Task: estimate the r²SCAN+SOC result for a niobium dopant on a tantalum site in tetragonal Mo6VTa in P4/mmm, No. 123 (1 in every 4 substituted).
Answer: electronic DOS in a window of about ±0.4 eV centered on the Fermi energy 0.501 states/eV per atom

Task: estimate the DFT (PBEsol) result for cubic ordered ZrAuAl0.25Ga0.75 in P-43m, No. 215.
Answer: ΔH_f -0.59 eV/atom

Q: What does HSE06 hybrid DFT give for tetragonal SnAgBaNaSe4(100) surface in I-4, No. 82 (3.7 Å thick film)?
A: The surface energy γ is 0.23 J/m².

Task: estimate the PET-OMat-S+D3(BJ) (machine-learned potential) result for trigonal PtHf2S4Se2 in P3m1, No. 156.
Answer: C44 16.23 GPa and ν_VRH 0.224

Q: What does r2SCAN meta-GGA give for tetragonal Cu2PtFe(100) surface in I-4m2, No. 119 (3.7 Å thick film) (remark: doubtful)?
A: The spin polarization near E_F is -56.90 %.

Task: estimate the HSE06 hybrid DFT result for orthorhombic Ga5AgCa2 in Cmcm, No. 63.
Answer: electronic DOS in a window of about ±0.4 eV centered on the Fermi energy 0.257 states/eV per atom

Task: estimate the rev-vdW-DF2 result for NbCr2Se2S4 in Cm.
Answer: electronic DOS in a window of about ±0.4 eV centered on the Fermi energy 0.537 states/eV per atom, spin polarization near E_F 32.78 %, max. atomic spin moment m_s 2.376 μ_B and alloy formation enthalpy from the C2/m parent compounds NbCr2Se6 and NbCr2S6 -3.303 meV atom⁻¹

Task: estimate the DFT-LDA result for KAs2 in C2/m (remark: doubtful: the gap is so narrow that the bands may be inverted).
Answer: harmonic average of the effective mass of holes over crystal directions 0.479 m_e

Task: estimate the r2SCAN meta-GGA result for Mo substituting for Ru in B2 RuAl in Pm-3m (1 in 16) (remark: doubtful: the result may have an error that comes from the set-up or the analysis).
Answer: average bond length at the dopant site (8 nearest neighbors) 2.673 Å

Q: What does r2SCAN meta-GGA give for tetragonal Pt5Fe4(110) surface in I4/mmm, No. 139 (5.7 Å thick film)?
A: The surface energy γ is 2.33 J/m².

Task: estimate the r2SCAN meta-GGA result for the (110) surface of Ti6N5 in C2/m (4.3 Å film).
Answer: surface energy γ 2.67 J/m²

Task: estimate the optPBE-vdW result for tetragonal Ir3Si in I4/mcm, No. 140.
Answer: electronic DOS in a window of about ±0.4 eV centered on the Fermi energy 0.649 states/eV per atom

Task: estimate the PBEsol+DMFT result for tetragonal Ti2MgO4 in I4_1/amd, No. 141.
Answer: largest persistent d-electron local moment in the paramagnet 0.391 μ_B and instantaneous d-shell moment (maximum over sites) 1.347 μ_B

Q: What does PET-MAD-S 1.6 (machine-learned potential) give for monoclinic Ga2SSe2 in Cm, No. 8?
A: The polycrystalline shear modulus in the Voigt-Reuss-Hill approximation is 21.98 GPa, the Hill-averaged Young's modulus is 53.97 GPa, the ν_VRH is 0.228, the longitudinal acoustic velocity (polycrystalline average) is 3.721 km/s, the polycrystalline transverse sound velocity is 2.209 km/s and the Debye characteristic temperature from elastic data is 251.5 K.

Task: estimate the r2SCAN meta-GGA result for a neutral iron vacancy in cubic SnFe2Ta in Fm-3m, No. 225 (32 atoms per supercell) (remark: not the ground state).
Answer: electronic DOS in a window of about ±0.4 eV centered on the Fermi energy 0.849 states/eV per atom, spin polarization near E_F -59.33 %, total magnetic moment per cell 24.25 μ_B and max. atomic spin moment m_s 2.328 μ_B

Q: What does r²SCAN+SOC give for orthorhombic SnPd5(110) surface in Cmme, No. 67 (6.8 Å thick film) (remark: doubtful: it includes the strain energy of another functional's geometry)?
A: The surface energy γ is 1.36 J/m².

Task: estimate the rev-vdW-DF2 result for Si3GeS4Se4 in P1.
Answer: electron effective mass m* 0.84 m_e

Q: What does HSE06 hybrid DFT give for a neutral Li vacancy in LiTl2TiCl6 in R-3 (40-atom cell)?
A: The spin polarization near E_F is 43.42 %, the total magnetic moment per cell is 3 μ_B and the max. atomic spin moment m_s is 0.853 μ_B.

Task: estimate the HISS result for a sheet of In3GaSe3S.
Answer: electron affinity 4.09 eV

Task: estimate the PBEsol+SOC result for hexagonal Ni3MnMg2(10-10) surface in P6_3/mmc, No. 194 (4.2 Å thick film).
Answer: magnetization M 0.72 μ_B/atom

Q: What does HSE06 hybrid DFT give for a neutral iron vacancy in orthorhombic Fe2RbTe3 in Cmcm, No. 63 (24 atoms per supercell)?
A: The total magnetic moment per cell is 4 μ_B and the max. atomic spin moment m_s is 3.467 μ_B.

Task: estimate the TASK result for a gallium dopant on a silicon site in trigonal Mg2SiO4 in P-3m1, No. 164 (1 in every 6 substituted).
Answer: total magnetic moment per cell 0.995 μ_B and max. atomic spin moment m_s 0.192 μ_B

Task: estimate the r2SCAN meta-GGA result for Ag substituting for Cd in a sheet of CdI2 (1 in 12).
Answer: total magnetic moment per cell 1 μ_B and max. atomic spin moment m_s 0.180 μ_B

Task: estimate the r2SCAN meta-GGA result for a zinc dopant on a gallium site (site 2 of 3) in orthorhombic AlGa5Sb6 in Pmm2, No. 25 (1 in every 10 substituted).
Answer: substitution energy E_sub 0.46 eV